Calculated properties

amorphous-phase HfOF₂, reaction Hf* + F* + Hacac(g) → Hf(acac)* + HF(g) at a top Hf atom (originally bonded to 6 F), 1.39 nm² surface cell by HSE06-D3(BJ)//r2SCAN+rVV10 (remark: not checked against measurements; one site of one small amorphous model) → reaction energy for uptake of the ligand -0.66 eV
ZrF₄ (β polymorph), (-111) surface, reaction Zr(OCH3)2* + F* + Si(CH3)3(OCH3)(g) → Zr(OCH3)3* + SiF(CH3)3(g) at a top Zr atom (originally bonded to 6 F), 1.80 nm² surface cell by HSE06-D3(BJ)//r2SCAN+rVV10 (remark: not checked against measurements; a state may be metastable) → reaction energy for uptake of the ligand -0.12 eV